DFT results

formula; space group; system; theory; remark; result
HfZrO4; Pc; Al on Zr's site next to Ti on Hf's site, an ordered alloy, in its lowest form at each charge; hybrid DFT (HSE06); not checked against measurements; "lowest principal value of the elastic dipole (positive if it expands the crystal) (charge -1, Fermi level at the valence band top) -15.5 eV; middle principal value of the elastic dipole (positive if it expands the crystal) (charge -1, Fermi level at the valence band top) -4.6 eV; highest principal value of the elastic dipole (positive if it expands the crystal) (charge -1, Fermi level at the valence band top) 0.8 eV"
4H-silicon carbide; -; N interstitial complexed with Si-site P, ground-state structure at each charge state q; DD-r²SCAN; not checked against measurements; "lowest principal value of the elastic dipole (positive if it expands the crystal) (charge +1, Fermi level at the valence band top) 2.4 eV; middle principal value of the elastic dipole (positive if it expands the crystal) (charge +1, Fermi level at the valence band top) 5.9 eV; highest principal value of the elastic dipole (positive if it expands the crystal) (charge +1, Fermi level at the valence band top) 29.9 eV"